[DFT-r2SCAN] layered hexagonal (held flat) Al0.75Sc0.25N with Si on 4.17% of the cation sites and C on 4.17% of the anion sites, stress-free, one quasi-random Al34Sc12Si2C2N46 cell (remark: not checked against measurements): energy relative to the wurtzite phase = 151.7 meV per formula unit
[DD-r²SCAN] cubic InP (F-43m), Rh atom occupying an In lattice site, spin state with total moment 2 μB for defect charge 0 and 3 μB for defect charge -1 (remark: the spin is unsure): mass-weighted displacement ΔQ between the charge states (0/-1) = 2.38 amu^½ Å, largest displacement of an atom between the charge states (0/-1) = 0.12 Å